DFT results

With DFT-r2SCAN, we obtain for Y2IO6Cl (space group P21212) a total magnetic moment per atom of 0.00 μB per atom.
With DFT-HSE06, we obtain for Be1 Li4 N2 (space group Immm, no. 71) a calculated Eg^dir of 2.50 eV.
Calculations on Br2 F1 La2 N1 (space group Ibam, no. 72) with DFT-r2SCAN yield a mean atomic volume of 22.3 Å3/atom.
With r2SCAN with independent particles and HSE06's gap, where absorption reaches 1 per μm, we obtain for Br1 Na3 S1 (space group Pm-3m, no. 221) (gap: HSE06, wavelength: 589, thickness: 500) a threshold energy hν for an absorption coefficient of 1 per micron of 3.61 eV.
Calculations on 2H-molybdenum ditelluride (space group P63/mmc, no. 194) with DFT-r2SCAN yield an ε∞ (r2SCAN) of 15.30. As measured, it has an electronic permittivity of 8.4 (2H, along c, from reflectance at 1.6 um, at liquid-nitrogen temperature).
With DFT-r2SCAN, we obtain for Ir1 Te1 Y1 (space group F-43m, no. 216) a mass per unit volume of 9.75 g/cm3, a decomposition energy (negative if stable) of 225 meV per atom, a cohesive energy Ec of 5.51 eV per atom and a DOS at EF of 0.01 per eV per atom.
Calculations on Bi3TeI (space group R3m) with r2SCAN+rVV10 yield a mass per unit volume of 7.78 g/cm3, a decomposition energy (negative if stable) of 18 meV per atom and a cohesive energy Ec of 2.52 eV per atom.
With r2SCAN+rVV10 with independent particles and HSE06's gap, we obtain for C1 Cu1 Na1 O3 (space group P21/m, no. 11) an IPA optical dielectric constant of 3.45, an Abbe number of 15.6, a spread of the absorption onset energy E_onset between polarisations of 1.23 eV, a theoretical maximum solar cell efficiency for a film 500 nm thick of 0.8 % and a linear absorption coefficient at a wavelength of 589 nm of 0.00 per μm.